{"compound": "AlCu3", "space_group": "P4/mmm", "method": "PET-OMat-S (machine-learned potential)", "average volume per atom [Å^3/atom]": 12.4}
{"compound": "ordered In0.75Ga0.25P", "space_group": "Pmm2", "method": "GGA-PBEsol", "average volume per atom [Å^3/atom]": 24.0}
{"compound": "HfSiCSn", "space_group": "R3m", "method": "r²SCAN", "average DOS within approximately ±0.2 eV of the Fermi level [states/eV per atom]": 0.610, "average Fermi velocity [10⁵ m/s]": 2.611}
{"compound": "CaMoAsO6", "space_group": "P312", "method": "vdW-DF2", "magnetization M [Bohr magnetons per atom]": 0.00}
{"compound": "Ti3Ta2NbMn3Ru3", "space_group": "Cmm2", "method": "AM05", "theoretical band gap Eg [eV]": 0.00}
{"compound": "Cs4Au2PBi", "space_group": "Amm2", "method": "rMS-RPBEl", "hole conductivity effective mass (directional harmonic mean) [m₀]": 1.096}
{"compound": "LuPd2Ag", "space_group": "P4/mmm", "system": "constrained to the ScPd2Ag lattice", "method": "HSE06", "average DOS within approximately ±0.2 eV of the Fermi level [states/eV per atom]": 0.251, "average Fermi velocity [10⁵ m/s]": 3.342}
{"compound": "BaSrCu2Cr2As4", "space_group": "C222", "method": "HSE06", "average DOS within approximately ±0.4 eV of the Fermi level [states/eV per atom]": 0.280, "electron spin polarization in an energy window around EF [%]": 86.62, "highest spin moment of any atom [μ_B]": 3.471, "mixing enthalpy with respect to I-4m2 BaCuCrAs2 and I-4m2 SrCuCrAs2 [meV/atom]": 4.725}
{"compound": "Ca3PbGa4O10", "space_group": "P1", "method": "GGA-PBEsol", "average volume per atom [Å^3/atom]": 12.4}
{"compound": "ZrIn2Si", "space_group": "I4/mmm", "method": "GGA-PBEsol", "C13 [GPa]": 51.34, "C33 [GPa]": 155.0, "C44 [GPa]": 37.25, "orientationally averaged unscreened plasma frequency [eV]": 5.337, "Drude ħω_p (ab-plane component) [eV]": 5.249, "c-axis Drude plasma frequency [eV]": 5.509}
{"compound": "Ca2N2F", "space_group": "C2/c", "system": "-2% (001) biaxial strain", "method": "HSE06", "average DOS within approximately ±0.2 eV of the Fermi level [states/eV per atom]": 0.151, "E(ε) − E(0) [meV/atom]": 4.730, "mean in-plane stress (negative in compression) [GPa]": -2.552}
{"compound": "Ba2Y2O5", "space_group": "C2/m", "system": "-1.5% uniaxial strain along [100]", "method": "GGA-PBEsol", "average volume per atom [Å^3/atom]": 16.8}